DFT results

revPBE run on In3PAs2 (Imm2) (remark: doubtful: it includes the strain energy of another functional's geometry) finished: formation enthalpy = -0.2 eV per atom